Simulation summary

1. Mg2C (dimagnesium carbide) in Fm-3m, #225, +2.25% (110) biaxial strain: GGA-PBEsol (remark: without LO-TO splitting) top zone-centre optical mode 409 1/cm
2. LuAuSSe in R-3m, #166: r²SCAN theoretical smallest valence-to-conduction band gap at the same k-point 1.392 eV
3. BaInZn2Ge in Imm2, #44: SevenNet-l3i5 (machine-learned potential) (remark: without LO-TO splitting) top zone-centre optical mode 157 1/cm
4. Ge7SSe5Te in R3m: GGA-PBEsol lowest optical phonon frequency at Γ (imaginary shown as negative) 33.81 1/cm, directionally averaged lattice thermal conductivity κL at room temperature 1.723 W/(m·K), phonon thermal conductivity perpendicular to the c-axis at room temperature 1.927 W/(m·K), κL,c(300 K) 1.315 W/(m·K), mean κ_lat of the monoisotopic crystal at room temperature 1.739 W/(m·K)
5. CsGaS2 in I4/mcm: r²SCAN static dielectric constant 7.4
6. V4Ni in C2/m, #12, +1.5% (001) biaxial strain: GGA-PBEsol cell volume per atom 12.5 A^3/atom
7. CaMg3As2N6 in P1, #1: r²SCAN static dielectric constant 9.3
8. TaWMo2P4 in Fmm2, #42: r²SCAN theoretical electronic band gap 0.00 eV
9. GaAl2B2As5 in Imm2, #44: HSE theoretical electronic band gap 1.11 eV
10. BaO3 in Aea2: HSE (remark: without LO-TO splitting) top zone-centre optical mode 966 1/cm
11. ScMgAlO4 in R3m, #160: PET-OMAD-S (machine-learned potential) cell volume per atom 10.8 A^3/atom
12. PbFeO3 in Pm-3m, #221: HSE magnetization M 0.80 μB/atom